Simulation summary

bare (110) surface of rutile SnO2, ligand transfer O* + Hacnac → O-H* + acnac* (acnac = 4-iminopent-2-en-2-olate), which hands acnac to a top Sn atom (originally bonded to 5 O), 1.29 nm² surface cell / transition-state theory on r2SCAN+rVV10 (remark: not checked against measurements; sensitive to the slab's thickness) / log10 of the rate constant of crossing the barrier in s⁻¹ (from the adsorbed state, 150 °C): 10.7 / log10 of the rate constant of crossing the barrier in s⁻¹ (from the adsorbed state, 250 °C): 11.1 / log10 of the rate constant of crossing the barrier in s⁻¹ (from the adsorbed state, 350 °C): 11.3
SiN:H (Si-rich, amorphous, H content 13 at.%, model Si52N56H16), reaction Si-H + H2 → Si-H + H2 of one molecule with one Si-H bond, typical Si–H bond (1.49 Å), Si coordinated by 1 H + 1 N + 2 Si, leaving H bonded to 1 Si / r2SCAN+rVV10 (remark: the glass is a bond-switching model) / zero-point correction to the energy of the molecule beside the bond before it reacts (relative to the free gas and the empty glass): 0.15 eV
HfSi2 (Cmcm), C49 structure, axes c < a < b, in shear on (010) along [001], other stresses relaxed / PBEsol / true shear stress (at 19.2% shear strain): 15.2 GPa / true shear stress (at 20.1% shear strain): 15.0 GPa / true shear stress (at 21% shear strain): 14.5 GPa
Si0.5Ge0.5(100)-(2×1), with one Cl on each dimer atom, one impact of a neutral 35 eV Ar atom, incident along the normal, aimed at a point 0.1 Å from the middle of the widest gap between the top atoms, on a line that passes 1.85 Å from Ge 1.2 Å below the top and 0.23 Å from Ge 2.5 Å below the top, slab at 0 K / r2SCAN molecular dynamics (remark: not checked against measurements; the slab is thin for this impact; one trajectory, not a mean) / kinetic energy of the reflected Ar: 2.86 eV / share of its energy that the reflected Ar keeps: 8.2 % / exit angle of the reflected Ar (from the normal): 8 degrees / scattering angle of the reflected Ar (from its incident direction): 172 degrees
cubic Al8SbAs7 (#216), substitutional Si on the As site, alloy with ordered site occupancy, 4b crystallographic site with 4 adjacent aluminum atoms, 2.48 Å away on average / HSE06 / distance from the Si atom to its nearest neighbour, Al (charge -1): 2.42 Å / displacement of the Si atom from the lattice site (charge -1): 0.01 Å
gaseous ZnMe(GeH3), name: (germyl)(methyl)zinc / binary-encounter-Bethe (BEB) theory on G0W0 levels//ωB97X-D3(BJ) (remark: not checked against measurements) / total electron-impact ionization cross section at 10 eV: 0.163 Å² / total electron-impact ionization cross section at 12 eV: 0.668 Å² / total electron-impact ionization cross section at 15 eV: 2.38 Å² / total electron-impact ionization cross section at 20 eV: 5.11 Å² / total electron-impact ionization cross section at 30 eV: 8.66 Å² / total electron-impact ionization cross section at 50 eV: 11.1 Å²
a-HfO2 with F coverage of 6.7 nm⁻², Cl atom (bonded to H, and to Hf of the surface; donating an H bond to F) of intact adsorbed HCl, adsorbate coverage of 0.84 per nm² / r2SCAN ΔSCF on r2SCAN+rVV10 geometries (remark: its lab check passed, but had no case like this; one small patch, and a learned potential made the glass; the surface is metastable, as it has a lower form; at best metastable, as a reacted form is lower) / core-level Cl 2p3/2 binding energy (from the vacuum level of the adsorbate-free surface, calibrated to one measured line): 206.96 eV
*CH2CHCHO → *CH2CHCO + *H over Ni(111) / harmonic transition-state theory on r2SCAN+rVV10//rev-vdW-DF2 (remark: the same calculation in rev-vdW-DF2 missed its lab check on barriers) / log10 of the forward rate constant in s⁻¹ (200 °C): 9.1 / log10 of the forward rate constant in s⁻¹ (300 °C): 9.8 / log10 of the forward rate constant in s⁻¹ (400 °C): 10.3 / log10 of the backward rate constant in s⁻¹ (300 °C, per site at unit coverages): 9.2 / log10 of the reaction probability per collision from the gas (300 °C): 0.0
single Ta atom adsorbed on clean NiAl(110) / transition-state theory on r2SCAN+rVV10 (remark: this method missed its lab check on barriers) / rate per path of hopping in the easiest direction (25 °C): 0.0013 s⁻¹ / rate per path of hopping in the easiest direction (100 °C): 1.9 s⁻¹ / rate per path of hopping in the easiest direction (250 °C): 8000 s⁻¹ / rate per path of hopping in the easiest direction (400 °C): 810000 s⁻¹
GaN(10-10) terminated by one NH2 per top Ga and one H per top N, loaded with 6.1 HF/nm², 0.99 nm² surface cell / r2SCAN+rVV10 / mean Bader charge before the modification (lifted surface N bonded to 1 H of the added atoms): -1.31 e / mean Bader charge after the modification (lifted surface N bonded to 1 H of the added atoms): -1.15 e
surface reaction Si3H8* → SiH3SiH2SiH2* + H* on the silicon-terminated (111) face of C54-phase TiSi2 at an initial N(CH3)2 coverage of 3.7 per nm², surface cell area 1.36 nm² / optB88-vdW//rev-vdW-DF2 (remark: the same calculation in rev-vdW-DF2 missed its lab check on clean surfaces' barriers; the surface itself rearranges; the layer rearranges into a higher form than its reference, and a lower one may exist; it binds differently on the clean surface) / energy of the transition state less that on the clean surface, both relative to the gas: 1.01 eV
amorphous In-Zn oxide (In:Zn = 2:1), 12 O atoms (those within 4 Å of the defect) at interstitial H (charge -1; as H on metal; nearest metals Zn at 1.6 Å, Zn at 1.7 Å, In at 2.9 Å, In at 3.3 Å and Zn at 3.6 Å) / r²SCAN (remark: not checked against measurements; a learned potential made the glass; usually not the lowest form at this charge; includes a lasting rearrangement of the glass; without the cell's charged background, about 0.2 eV higher per unit of positive charge) / mean initial-state O 1s binding-energy shift (relative to the same atoms without the defect): 0.16 eV
HfO2:Ce (Pca2₁, Ce on 6.25% of cation sites), (001) film, in-plane biaxial strain +3%, a single quasi-random Hf30Ce2O64 configuration, best (lowest) unconstrained path found for reversing P in 32 f.u. / r2SCAN+rVV10 (remark: not checked against measurements; the path passes a structure below both polar states; its saddle is one of uniform reversal) / switching barrier: 6.5 meV per formula unit
H on Mo3Si(110), Si-terminated and precovered with 14.8 H adatoms/nm², surface cell area 1.35 nm² / rev-vdW-DF2 (remark: this method missed its lab check on clean surfaces) / formation energy (against H2(g)): -0.20 eV / change in adsorption energy from the clean surface (positive if weaker): -0.11 eV
S-doped GaP (F-43m, 6.25% of P sites substituted, 1.5×10²¹ cm⁻³), periodically doped with neutral impurities, r2SCAN cell parameters from before doping, excluding SOC / LAK on r2SCAN geometries (remark: not checked against measurements) / band velocity relative to the undoped band's (corrected for the array's band folding, at the Fermi surface): 0.98 / spectral weight kept by the unfolded band (at the Fermi surface): 86 % / share of the band on S (at the Fermi surface): 5.1 % / share of the band on the replaced atom before doping (at the Fermi surface): 2.5 %
CuAu-I ordered GaInAs2, substitutional Be on the Ga site neighboring substitutional S on the As site, In and Ga in alternate (001) planes (the real alloy is mostly random), charge 0, Cs symmetry, atom: the defect's Be, with 1 S and 3 As as neighbours / r²SCAN / single-atom (Einstein) wavenumber (stiffest axis, with all other atoms held): 423 cm-1 / single-atom (Einstein) wavenumber (middle axis, with all other atoms held): 414 cm-1 / single-atom (Einstein) wavenumber (softest axis, with all other atoms held): 306 cm-1
aqueous conversion of [Mn(C3H2O4)2(H2O)2]²⁻ (octahedral, sextet, ligand bound by 4 carboxyl O) to [Mn(C3H2O4)2(H2O)]²⁻ (trigonal bipyramidal, sextet, ligand bound by 4 carboxyl O), balanced by liquid water; ligand, in any protonation state: malonate / ωB97M-V/SMD//B3LYP-D4 with no outer waters (remark: not checked against measurements) / standard Gibbs energy change at 25 °C: 5.6 kJ/mol
second saddle point on the hydrolysis pathway of the Si-N bond of Si(NH2)3-NH2, a Si3N4 cluster model, in water, 2 further explicit waters, in pure water, associative path; at this point: Si-N breaks / ωB97M-V/SMD//B3LYP-D4 / Si-N Wiberg bond order (bond to the leaving group): 0.17 / intrinsic atomic orbital charge on the central Si: 1.77 e / intrinsic atomic orbital charge on the leaving N: -0.83 e
GaN with dual cation substitution by Mg (6.25%) and Mo (2.08%) in the layered-hexagonal (h-BN-type) phase, layers held planar, σ = 0, single SQS configuration, Ga44Mg3MoN48 / r2SCAN+rVV10 / volume per cation site: 22.30 Å³ / c/a ratio: 1.406
one Br atom on free-standing graphene with a divacancy whose 4 rim atoms are replaced by N / HSE06-D3(BJ) on r2SCAN+rVV10 geometries (remark: r2SCAN+rVV10 missed the one such barrier measured; the atom probably desorbs more easily than it passes; partly strain, at r2SCAN+rVV10's lattice constant) / barrier to pass through the sheet from where it lands: 3.63 eV
beta-Ga2O3 (#12), substitutional Fe on the Ga site neighboring substitutional Mg on the Ga site, charge -1, spin 5/2, on the Ga site with 6 O at a mean 2.00 Å and the Ga site with 6 O at a mean 2.00 Å, about C1 symmetry, nucleus: O with 2 Ga at 1.83 to 1.93 Å and 1 Fe at 1.99 Å, 1.99 Å from the atom with the most spin / HSE06 / isotropic ¹⁷O hyperfine coupling a: -13.0 MHz / axial ¹⁷O hyperfine coupling b (A∥ = a + 2b): -2.49 MHz / quadrupole coupling eQVzz/h of ¹⁷O: 4.40 MHz / field-gradient asymmetry η: 0.76 / net spin on the atom (in its Voronoi cell): 0.116 electrons / net s spin on the atom (in its PAW sphere): 0.008 electrons
cubic C (#227), substitutional Rh, charge 0, spin 1/2, about C3v symmetry, nucleus: C with 4 C at 1.52 to 1.55 Å, 2.26 Å from the atom with the most spin, mean of 3 alike / r2SCAN on HSE06 geometries / net spin on the atom (in its Voronoi cell): 0.029 electrons
clean Ir(111), surface Ir atom (bonded to 9 Ir, and to C of the adsorbate; level with the adsorbate-free surface's top heavy atom) beside intact adsorbed (1,3-cyclohexadiene)(methylcyclopentadienyl)iridium, adsorbate coverage of 0.98 per nm² / PBEsol ΔSCF on r2SCAN+rVV10 geometries (remark: its lab check passed, but had no case like this; partly dissociated, with a bond stretched by over 18%) / core-level Ir 4f7/2 binding energy (from the Fermi level, calibrated to one measured line): 60.52 eV / core-level Ir 4f7/2 binding-energy shift (relative to the substrate's own line): -0.29 eV
cubic Zn3MgSe4 (#215), substitutional Rh on the Mg site, ordered phase of the alloy / HSE06 / lowest stable charge: -1 e
AlN(10-10) with one NH2 on each surface Al atom and one H on each surface N atom, C atom (bonded to 3 H and Ga; C-Ga 1.98 Å) of intact adsorbed GaMe3, adsorbate coverage of 1.08 per nm² / PBEsol ΔSCF on r2SCAN+rVV10 geometries (remark: its lab check passed, but had no case like this) / core-level C 1s binding energy (from the vacuum level of the adsorbate-free surface, calibrated to one measured line): 287.44 eV
the aqueous oxidation of the Si-Si bond of SiH(NH2)2-SiH3 (a cluster model of silicon-rich nitride) by peracetic acid, 3 further explicit waters, etchant at 1 mol/L, multistep oxidation / ωB97M-V/SMD//B3LYP-D4 (remark: this method missed its lab check) / Gibbs energy of the reactant complex relative to the separated reactants (25 °C): 20.4 kJ/mol / Gibbs energy of the first transition state relative to the separated reactants (Si-O forms, 25 °C): 32.8 kJ/mol / Gibbs energy of the intermediate relative to the separated reactants (adduct, 25 °C): -16.8 kJ/mol / Gibbs energy of the second transition state relative to the separated reactants (2 Si-O bonds form, Si-Si breaks and O-O breaks, 25 °C): 12.3 kJ/mol / Gibbs energy of the product complex relative to the separated reactants (25 °C): -590.9 kJ/mol
beta-Si3N4 (P63/m), Al on Si's site next to Mg on Si's site, charge 0, spin 1/2, about C1 symmetry, nucleus: N with 2 Si at 1.65 to 1.66 Å and 1 Mg at 1.91 Å, 3.11 Å from the atom with the most spin / HSE06 / isotropic ¹⁴N hyperfine coupling a: 1.82 MHz / axial ¹⁴N hyperfine coupling b (A∥ = a + 2b): 1.97 MHz / quadrupole coupling eQVzz/h of ¹⁴N: 1.30 MHz / field-gradient asymmetry η: 0.40 / net spin on the atom (in its Voronoi cell): 0.036 electrons / net s spin on the atom (in its PAW sphere): 0.001 electrons
amorphous SiO2 with 2.1 OSiMe3/nm² and 2.1 OH/nm², one impact of a neutral 50 eV Ar atom, normal incidence, aimed 0.1 Å from the highest Si atom, on a line passing 1.55 Å from H 1.8 Å above the top and 1.67 Å from H 1.9 Å above the top, slab at 0 K, depth measured below the host's highest atom, negative above it / r2SCAN molecular dynamics (remark: one trajectory, not a mean; a learned potential made the glass) / distance from the projectile to its nearest atom (at 24.6 fs): 1.41 Å / distance from the projectile to its nearest atom (at 51.1 fs): 2.97 Å / distance from the projectile to its nearest atom (at 74.4 fs): 3.27 Å
initially bare cubic TaN(100), then modified (N replaced by 3 Cl: 2.6 per nm²), recoil ejection of Cl from the surface, chlorine at the very top of the slab, attached through 1 Cl–Ta bond, recoiling perpendicularly outward, 0 K, 0.77 nm² cell / r2SCAN molecular dynamics (remark: not checked against measurements; r2SCAN probably overstates the slab's magnetism) / threshold recoil energy: 4.35 eV / ratio of the threshold recoil energy to the frozen-atom removal energy: 0.99
Ru-site Ta at the coincidence interface of RuAl(110) on O-terminated α-quartz SiO2(0001), areal solute density 1/1.26 nm⁻², commensurate 10:6 surface cells, θ = 0°, ε(SiO2) = 1.1%, -1% / RPBE (remark: the same calculation in r2SCAN missed its lab check; an idealized interface, with no sites tried inside the SiO2; the partner has distorted; the host has moments that may be an artifact; the interface was relaxed in a higher electronic state; the conductor would break within itself first; the fracture surfaces are metastable; the bare oxygen-rich face may have a lower form) / Rice-Wang change in the work of separation per solute atom (negative if embrittling) (solute on the RuAl fracture surface): 0.21 eV
zinc-blende GaAs (F-43m), Cu on Ga's site next to interstitial H, net spin 1 μB at charge 0 and 0 μB at charge -1 / r²SCAN (remark: depends on the cell's size; such values missed their lab check) / emission width at 0 K (electron capture at charge 0): 0.08 eV / emission width at 0 K (hole capture at charge -1): 0.07 eV
sandwich of non-crystalline HfO2 between TaN(001) slabs (oxygen content raised by 4.8 atoms per nm²), added O atom (bonded to 1 Hf at 2.07 Å and 4 Ta at 2.16 to 2.64 Å; 0.9 Å outside the electrode's outer plane) at O on N's site (0.9 Å outside the electrode's outer plane) in a stack / LAK ΔSCF on r2SCAN geometries (remark: atoms' shifts narrowly missed their lab check; one small model of the interface; the stack has a lower, rebuilt form; the oxide's binding energies are probably too high) / core-level O 1s binding energy (from the Fermi level, calibrated to one measured line): 530.98 eV